Calculated properties

Task: estimate the DFT-r2SCAN result for an O vacancy with added NH near the interface of SiO2 on Si0.5Ge0.5(001) strained to Si (located in Si₀.₅Ge₀.₅, interface 1 at a distance of 0.3 Å) (remark: one site in one model; shallow levels aren't counted).
Answer: stable charge across the gap of Si0.5Ge0.5 0.00 e